First-principles data

Task: estimate the PET-OMat-S (machine-learned potential) result for RuIr in Cmmm, orthorhombic.
Answer: average volume per atom 15 Å3/atom

Q: What does PBE+D3(BJ) give for Ca2Cl3Br in P3m1, trigonal?
A: The average electron effective mass is 1.01 m_e.

Q: What does LDA give for In3AsSb2 in P3m1?
A: The enthalpy of formation is -0.1 eV/atom.

Task: estimate the MS2 result for fluorite-type platinum dialuminide (+2% biaxial (001) strain at constant perpendicular cell length).
Answer: DOS within ~0.2 eV of E_F 0.397 states/eV per atom and average Fermi velocity 9.934 10⁵ m/s

Q: What does PBE give for Hf2TiN3 in Immm (-1.6% biaxial strain in the (001) plane)?
A: The DOS within ~0.2 eV of E_F is 0.377 states/eV per atom, the strain energy is 9.740 meV/atom and the average in-plane stress (σ_xx + σ_yy)/2 (tensile > 0) is -8.911 GPa.

Q: What does PBE give for a nanosheet of cobalt dichloride (in-plane uniaxial ε = +1%, ⊥ shortest lattice translation)?
A: The maximum local spin moment is 2.468 μ_B, the strain energy is 0.066 meV/atom and the uniaxial stress (tension positive) is 0.334 N/m.

Task: estimate the PBEsol result for TaSbV2O10 in P4, tetragonal (+1.6% biaxial (001) strain at constant perpendicular cell length).
Answer: average nearest-neighbour interatomic distance 1.767 angstrom, minimum first-shell coordination distance d_min of O 1.711 angstrom and distance from oxygen to the furthest atom in its first coordination sphere 2.064 angstrom

Task: estimate the PBE result for Hf2P2S in P-3m1, trigonal.
Answer: average volume per atom 19 Å3/atom